Simulation summary

SrHfIrAl (F-43m)
functional: HSE06
electron band mass: 0.72 m_e